Relaxed structures from a DFT study of the reaction Si2H6* → 2 SiH3* on Si-terminated tetragonal MoSi2(112) precovered with 5.6 I per nm²

They can include metastable forms and reference structures, such as a clean host or a free molecule. Learned potentials proposed many of the starting structures, and made any amorphous part.

A slab (I7Mo24Si60), relaxed in rev-vdW-DF2 with the first 48 atoms held:
91
Lattice="12.8556 0 0 -3.222 9.6417 0 0 0 27.5" pbc="T T F"
Si 3.178 3.18 6
Si 9.606 3.18 6
Si -0.039 6.394 6
Si 6.389 6.394 6
Si 3.172 9.608 6
Si 9.6 9.608 6
Si 5.609 2.397 6.673
Si 12.036 2.397 6.673
Si 2.392 5.611 6.673
Si 8.82 5.611 6.673
Si -0.825 8.825 6.673
Si 5.603 8.825 6.673
Mo 1.581 1.583 7.321
Mo 8.009 1.583 7.321
Mo 4.793 4.797 7.321
Mo 11.22 4.797 7.321
Mo 1.576 8.011 7.321
Mo 8.004 8.011 7.321
Si 3.982 0.769 7.968
Si 10.41 0.769 7.968
Si 0.765 3.983 7.968
Si 7.193 3.983 7.968
Si 3.977 7.197 7.968
Si 10.404 7.197 7.968
Si 3.196 3.199 8.641
Si 9.624 3.199 8.641
Si -0.02 6.413 8.641
Si 6.407 6.413 8.641
Si 3.191 9.627 8.641
Si 9.619 9.627 8.641
Mo 5.597 2.385 9.289
Mo 12.024 2.385 9.289
Mo 2.38 5.599 9.289
Mo 8.808 5.599 9.289
Mo -0.836 8.813 9.289
Mo 5.591 8.813 9.289
Si 1.57 1.571 9.937
Si 7.997 1.571 9.937
Si 4.781 4.785 9.937
Si 11.209 4.785 9.937
Si 1.564 7.999 9.937
Si 7.992 7.999 9.937
Si 4 0.787 10.609
Si 10.428 0.787 10.609
Si 0.784 4.001 10.609
Si 7.212 4.001 10.609
Si 3.995 7.215 10.609
Si 10.423 7.215 10.609
Mo 3.205 3.178 11.267
Mo 9.62 3.2 11.254
Mo -0.016 6.415 11.289
Mo 6.404 6.399 11.265
Mo 3.17 9.625 11.255
Mo 9.622 9.628 11.258
Si 5.586 2.396 11.905
Si 12.041 2.412 11.863
Si 8.827 5.607 11.856
Si -0.813 8.842 11.872
Si 5.606 8.824 11.861
Si 2.377 5.607 11.989
Si 8.061 1.588 12.606
Si 4.867 4.775 12.561
Si 1.556 1.585 12.745
Si 7.987 8.003 12.7
Si 11.189 4.786 12.781
Si 1.626 8.033 12.764
Mo 10.426 0.792 13.117
Mo 4.067 7.22 13.142
Mo 10.383 7.226 13.114
Mo 0.751 3.955 13.167
Mo 7.256 4.013 13.152
Mo 4.001 0.842 13.307
Si 3.122 3.209 13.818
Si -0.175 6.633 13.795
Si 3.283 9.505 13.818
Si 9.52 9.586 13.835
Si 9.608 3.139 13.851
Si 6.436 6.356 13.861
Si 6.13 2.152 14.379
Si 12.062 2.35 14.471
Si 8.936 5.601 14.477
Si 5.886 8.714 14.466
Si -1.066 8.992 14.487
Si 3.685 5.393 14.748
I 0.777 5.334 15.754
I 4.579 1.193 16.246
I 5.781 8.931 16.949
I 12.025 2.185 16.982
I 8.911 5.395 16.972
I -1.343 8.642 16.98
I 4.542 5.074 17.083
